According to DFT (PBEsol), AgCuAl (P3m1, no. 156) (at a pressure of 9 GPa) (remark: without LO-TO splitting) has a highest Γ-point phonon frequency of 334 cm^-1.

According to EAM (force field), TiTa2Al9 (Fmmm) (remark: without LO-TO splitting) has a highest Γ-point phonon frequency of 298 cm^-1.